DFT results

MACE-MPA-0 (machine-learned potential) run on Sc8ZrN6 (R-3) finished: stiffness matrix element C44 = 47.72 GPa, Poisson's ratio (Voigt–Reuss–Hill average) = 0.247, longitudinal acoustic velocity (polycrystalline average) = 7.352 km/s, transverse acoustic velocity v_T in polycrystalline form = 4.262 km/s, Debye temperature from elastic constants = 580.0 K
HSE06 run on PdNiSn (P4/nmm) (remark: doubtful: the cell is unstable against strain in DFT) finished: stiffness matrix element C44 = 1.90 GPa, Poisson's ratio (Voigt–Reuss–Hill average) = 0.447
CHGNet 0.3.0 (machine-learned potential) run on LiBiSi2O6 (R3) finished: stiffness matrix element C44 = 92.14 GPa, Poisson's ratio (Voigt–Reuss–Hill average) = 0.256, longitudinal acoustic velocity (polycrystalline average) = 6.960 km/s, transverse acoustic velocity v_T in polycrystalline form = 3.984 km/s, Debye temperature from elastic constants = 624.0 K
PET-OMat-S (machine-learned potential) run on strontium zinc oxide (SrZnO2) (P4/mmm) finished: stiffness matrix element C44 = 32.17 GPa, Poisson's ratio (Voigt–Reuss–Hill average) = 0.284, longitudinal acoustic velocity (polycrystalline average) = 5.508 km/s, transverse acoustic velocity v_T in polycrystalline form = 3.028 km/s, Debye temperature from elastic constants = 414.1 K
EAM (force field) run on W3Ni4 (I4/mmm) (remark: doubtful: it relaxed to a cell whose proportions differ from the given one's by over 8%) finished: stiffness matrix element C44 = 109.9 GPa, Poisson's ratio (Voigt–Reuss–Hill average) = 0.312, longitudinal acoustic velocity (polycrystalline average) = 4.644 km/s, transverse acoustic velocity v_T in polycrystalline form = 2.426 km/s, Debye temperature from elastic constants = 339.6 K
SevenNet-0 (machine-learned potential) run on Fe3Se3S (R-3m) finished: stiffness matrix element C44 = 29.91 GPa, Poisson's ratio (Voigt–Reuss–Hill average) = 0.205, longitudinal acoustic velocity (polycrystalline average) = 3.511 km/s, transverse acoustic velocity v_T in polycrystalline form = 2.139 km/s, Debye temperature from elastic constants = 271.5 K
PBEsol run on LiFe3C (Pm-3m) finished: stiffness matrix element C44 = 66.50 GPa, largest on-site spin moment = 1.749 Bohr magnetons, Poisson's ratio (Voigt–Reuss–Hill average) = 0.301, longitudinal acoustic velocity (polycrystalline average) = 7.271 km/s, transverse acoustic velocity v_T in polycrystalline form = 3.877 km/s, Debye temperature from elastic constants = 590.6 K
PET-MAD-S 1.6 (machine-learned potential) run on ordered ZnS0.5Se0.25Te0.25 (I-42m) finished: stiffness matrix element C44 = 40.84 GPa, Poisson's ratio (Voigt–Reuss–Hill average) = 0.292, longitudinal acoustic velocity (polycrystalline average) = 4.569 km/s, transverse acoustic velocity v_T in polycrystalline form = 2.475 km/s, Debye temperature from elastic constants = 291.4 K